Nb2Mn3Ge (R-3m), neutral Mn vacancy (V_{Mn}), 24-atom cell by PBEsol (remark: doubtful) => total magnetic moment per cell 8.642 μ_B
KHfO3 (C2/m), neutral K vacancy (V_{K}), 40-atom cell by PBEsol => total magnetic moment per cell 1 μ_B, highest spin moment of any atom 0.116 μ_B
Cs4FeO3 (P-1), neutral O vacancy (7-fold site), 32-atom cell by PBEsol (remark: doubtful: the moment doesn't fit the electron count, so bands are partly filled on this k-mesh) => total magnetic moment per cell 14.17 μ_B, highest spin moment of any atom 3.002 μ_B
LiTiNO (Pmmn), neutral O vacancy (V_{O}), 32-atom cell by r2SCAN+rVV10 (remark: doubtful: the moment doesn't fit the electron count, so bands are partly filled on this k-mesh) => total magnetic moment per cell 0.777 μ_B, highest spin moment of any atom 0.060 μ_B